Task: estimate the PBE result for Sc2InAl2N5 [R-3m, #166] (+1% uniaxial strain along [0001]).
Answer: volume per atom 11 Å³ per atom

Task: estimate the PBE result for InBSBr4 [F-43m].
Answer: DOS near E_F (about ±0.2 eV) 2.022 states/eV per atom

Q: What does GLLB-SC give for CsKH2F4 [I422, #97] (+2.4% biaxial strain in the (001) plane)?
A: The calculated direct gap E_g,dir is 12.16 eV.

Task: estimate the PBEsol result for cobalt monoaluminide (CoAl) [P2_13, #198] (+1.2% biaxial strain in the (111) plane).
Answer: lattice constant a 4.566 Å, crystallographic density D_x 5.995 g cm⁻³, mean nearest-neighbour (NN) spacing 2.371 Å, shortest Al–X distance (X in the first shell) 2.353 Å, distance from aluminum to the furthest atom in its first coordination sphere 2.853 Å and out-of-plane strain normal to (111) -0.975 %
When unstrained CoAl (B2, Pm-3m) is measured, the density is 6.14 g/cm³ (from lattice parameters).

Q: What does PBE+D3(BJ) give for AuGaCl4 [C2/m, #12]?
A: The calculated direct gap E_g,dir is 1.310 eV.

Q: What does revPBE give for IrCu [R-3m, #166]?
A: The DOS near E_F (about ±0.2 eV) is 1.243 states/eV per atom and the mean Fermi speed is 3.471 10⁵ m/s.

Task: estimate the MACE-MPA-0 (machine-learned potential) result for Al2B2N3As [Amm2, #38].
Answer: E_f -0.5 eV per atom

Q: What does MACE-MPA-0 (machine-learned potential) give for ThIrCd [P-62m, #189]?
A: The frequency of the lowest Γ-point optical mode (negative values denote imaginary frequencies) is 40.53 cm^-1.

Task: estimate the PBE+D4 result for GaAl3N4 [Pm] (+2% biaxial strain in the (010) plane, other dimensions held).
Answer: CBM effective mass 0.26 m₀

Q: What does SevenNet-l3i5 (machine-learned potential) give for CrHfN2 [P4/mmm, #123]?
A: The bulk modulus B_0 is 240 GPa.

Task: estimate the MACE-MPA-0 (machine-learned potential) result for InSc2N3 [P-3m1].
Answer: E_f -1.2 eV per atom

Task: estimate the PET-OMAD-S (machine-learned potential) result for Ti2CN [R-3m, #166] (+1% biaxial strain in the (0001) plane).
Answer: volume per atom 10 Å³ per atom

Task: estimate the PBE result for SnSi2O6 [C2, #5].
Answer: E_f -2.3 eV per atom

Q: What does EAM (force field) give for PdFe5 [P-6m2, #187]?
A: The volume per atom is 12 Å³ per atom.

Task: estimate the r²SCAN0 result for KAlZr2O6 [Amm2].
Answer: calculated energy gap 5.7 eV

Q: What does PBE give for Tl2CuInCl6 [P-3m1, #164] (remark: doubtful)?
A: The harmonic mean of the directional hole effective masses is 5.680 m₀.

Task: estimate the PET-MAD-S 1.6 (machine-learned potential) result for BiAuPdSn [P3m1, #156].
Answer: E_f -0.2 eV per atom

Task: estimate the r2SCAN result for RuCoNi [C2/m, #12] (+1.5% uniaxial strain along [010]).
Answer: calculated energy gap 0.0 eV

Task: estimate the RPBE result for anti-Ruddlesden-Popper Sr4Sb2O.
Answer: E_f -1.7 eV per atom

Task: estimate the r2SCAN result for CsRbPb2Br6 [P4/mmm, #123].
Answer: calculated direct gap E_g,dir 1.929 eV

Q: What does MACE-MPA-0 (machine-learned potential) give for Mo4CoPtNi2 [P4/mmm, #123]?
A: The c44 is 132.4 GPa.

Task: estimate the HSE06@PBE result for BaFCl [P4/nmm, #129] (+0.75% biaxial strain in the (001) plane).
Answer: calculated direct gap E_g,dir 6.855 eV

Q: What does HSE06@PBE give for a nanosheet of Sn3S4Se2 (+1% biaxial strain in its plane) (remark: doubtful)?
A: The E_vac − E_CBM is 4.9 eV.

Q: What does WC give for K2CaH2Br2 [P4/mmm]?
A: The calculated direct gap E_g,dir is 3.417 eV.